Calculated properties

Task: estimate the r²SCAN on HSE06 geometries result for the point defect Os<sub>Ti</sub> in rutile (titania) (charge -1, spin 1/2, about C2h symmetry, nucleus: O with 3 Ti at 1.95 to 1.96 Å, 4.09 Å from the atom with the most spin, mean of 4 alike).
Answer: oxygen-17 quadrupole coupling constant (QCC) 1.36 MHz and local spin population from Voronoi analysis 0.002 electrons

Q: What does r²SCAN on HSE06 geometries give for La on Zr's site in ZrSiO4 in I41/amd (charge 0, spin 1/2, about C1 symmetry, nucleus: O with 1 Si at 1.66 Å and 2 Zr at 2.21 to 2.30 Å, 2.27 Å from the atom with the most spin) (remark: the defect's images may have set the spin's place; the sign means little, as η is near 1)?
A: The oxygen-17 quadrupole coupling constant (QCC) is 3.79 MHz.

Task: estimate the r²SCAN on HSE06 geometries result for the Si<sub>Al</sub>-Hf<sub>Al</sub> associate in theta-aluminum oxide in C2/m (charge +1, spin 1/2, on the Al site with 4 O at a mean 1.77 Å and the Al site with 6 O at a mean 1.93 Å, about Cs symmetry, nucleus: O with 1 Si at 1.63 Å and 2 Al at 1.97 Å, 3.4 Å from the atom with the most spin) (remark: this charge is never the stable one).
Answer: oxygen-17 quadrupole coupling constant (QCC) -3.77 MHz and local spin population from Voronoi analysis 0.035 electrons

Task: estimate the r²SCAN on HSE06 geometries result for the Mg<sub>In</sub>-Mg<sub>In</sub> associate in bixbyite indium(III) oxide (charge -1, spin 1/2, on the In site with 6 O at a mean 2.18 Å and the In site with 6 O at a mean 2.19 Å, about C1 symmetry, nucleus: O with 3 In at 2.14 to 2.20 Å and 1 Mg at 2.18 Å, 2.8 Å from the atom with the most spin) (remark: this charge is never the stable one).
Answer: oxygen-17 quadrupole coupling constant (QCC) 3.62 MHz and local spin population from Voronoi analysis 0.044 electrons

Task: estimate the r²SCAN on HSE06 geometries result for the point defect Ag<sub>Zr</sub> in monoclinic zirconium dioxide in P2<sub>1</sub>/c (charge 0, spin 1/2, about C1 symmetry, nucleus: O with 3 Zr at 2.08 to 2.18 Å, 2.7 Å from the atom with the most spin) (remark: a lower, rearranged state exists).
Answer: oxygen-17 quadrupole coupling constant (QCC) 0.93 MHz and local spin population from Voronoi analysis 0.029 electrons

Task: estimate the r²SCAN on HSE06 geometries result for C on O's site next to Y on Hf's site in monoclinic HfO2 in P21/c (charge 0, spin 1/2, on the O site with 3 Hf at a mean 2.08 Å, about C1 symmetry, nucleus: O with 3 Hf at 2.06 to 2.09 Å, 2.76 Å from the atom with the most spin).
Answer: oxygen-17 quadrupole coupling constant (QCC) -0.79 MHz and local spin population from Voronoi analysis 0.031 electrons

Q: What does r²SCAN on HSE06 geometries give for the Ti<sub>Ga</sub>-C<sub>O</sub> associate in monoclinic gallium(III) oxide (charge 0, spin 1/2, on the Ga site with 6 O at a mean 2.00 Å and the O site with 3 Ga at a mean 1.87 Å, about Cs symmetry, nucleus: O with 2 Ga at 1.85 to 2.00 Å and 1 Ti at 1.92 Å, 2.89 Å from the atom with the most spin, mean of 2 alike) (remark: this charge is never the stable one; the sign means little, as η is near 1)?
A: The oxygen-17 quadrupole coupling constant (QCC) is 3.57 MHz.

Q: What does r²SCAN on HSE06 geometries give for the P<sub>Ge</sub>-Hf<sub>Ge</sub> associate in alpha-quartz germania (charge 0, spin 1/2, about C1 symmetry, nucleus: O with 2 Ge at 1.73 to 1.79 Å, 1.79 Å from the atom with the most spin, the lower in isotropic coupling's size of 2 such) (remark: this charge is never the stable one)?
A: The oxygen-17 quadrupole coupling constant (QCC) is -6.39 MHz and the local spin population from Voronoi analysis is 0.116 electrons.

Task: estimate the r²SCAN on HSE06 geometries result for the point defect Hg<sub>Mg</sub> in cubic magnesia in Fm-3m (charge +1, spin 1/2, about D4h symmetry, nucleus: O with 5 Mg at 1.99 to 2.12 Å and 1 Hg at 2.29 Å, 2.29 Å from the atom with the most spin, mean of 2 alike).
Answer: oxygen-17 quadrupole coupling constant (QCC) -1.06 MHz and local spin population from Voronoi analysis -0.015 electrons

Q: What does r²SCAN on HSE06 geometries give for Si on Hf's site next to a vacancy of O in HfSiO4 in I41/amd (charge -1, spin 1/2, about C1 symmetry, nucleus: O with 2 Si at 1.65 to 1.75 Å and 1 Hf at 2.35 Å, 1.75 Å from the atom with the most spin)?
A: The oxygen-17 quadrupole coupling constant (QCC) is -4.86 MHz and the local spin population from Voronoi analysis is 0.050 electrons.

Q: What does r²SCAN on HSE06 geometries give for Mo on Zn's site in wurtzite ZnO in P63mc (charge +2, spin 1, about C3v symmetry, nucleus: O with 3 Zn at 1.97 Å and 1 Mo at 2.19 Å, 2.19 Å from the atom with the most spin)?
A: The oxygen-17 quadrupole coupling constant (QCC) is 0.43 MHz and the local spin population from Voronoi analysis is 0.037 electrons.

Task: estimate the r²SCAN on HSE06 geometries result for the Sn<sub>Si</sub>-Sn<sub>Si</sub> associate in alpha-quartz silicon dioxide in P3<sub>2</sub>21 (charge -1, spin 1/2, about C1 symmetry, nucleus: O with 1 Si at 1.59 Å and 1 Sn at 1.95 Å, 3.04 Å from the atom with the most spin) (remark: a lower, rearranged state exists).
Answer: oxygen-17 quadrupole coupling constant (QCC) -4.69 MHz and local spin population from Voronoi analysis 0.013 electrons

Q: What does r²SCAN on HSE06 geometries give for Al on Y's site next to interstitial H in cubic Y2O3 in Ia-3 (charge 0, spin 1/2, on the Y site with 6 O at a mean 2.28 Å, about C1 symmetry, nucleus: O with 1 H at 1.90 Å and 3 Y at 2.19 to 2.21 Å, 1.9 Å from the atom with the most spin) (remark: this charge is never the stable one)?
A: The oxygen-17 quadrupole coupling constant (QCC) is -3.93 MHz and the local spin population from Voronoi analysis is 0.258 electrons.

Task: estimate the r²SCAN on HSE06 geometries result for the N<sub>O</sub>-Al<sub>Zr</sub> associate in HZO in Pc (polar orthorhombic phase, Hf and Zr in alternate (001) planes, charge +3, spin 1/2, on the O site with 1 Hf and 2 Zr at a mean 2.11 Å, about C1 symmetry, nucleus: O with 1 N at 1.32 Å, 1 Zr at 2.17 Å and 1 Hf at 2.51 Å, 1.32 Å from the atom with the most spin).
Answer: oxygen-17 quadrupole coupling constant (QCC) -11.5 MHz and local spin population from Voronoi analysis 0.223 electrons